Simulation summary

crystal & system & method & remark & Bi 4f BE shift referenced to the bismuth-on-silicon defect with charge +1 [eV] \\
\hline
Si & nearest-neighbor Al$_\text{Si}$–Bi$_\text{Si}$ pair, charge 0, atom: Bi with 3 Si at 2.61 Å and 1 Al at 2.66 Å, part of the defect & HSE06 ΔSCF on r²SCAN geometries & such values missed their lab check, which had only other elements; one k-point can split like atoms by about 0.3 eV; the frozen core may make Bi's shifts too large & -0.62 \\